Calculated properties

O-covered GaAs(110) at a coverage of 4.4 O atoms/nm², starting from the clean surface, removal of one surface atom as GaO(g), 1.35 nm² cell by rev-vdW-DF2//r2SCAN+rVV10 (remark: not checked against measurements; a rebuilt layer, which a real surface needn't reach; an upper bound) -> minimum removal energy over the sites sampled, any ligands coming from the surface 5.79 eV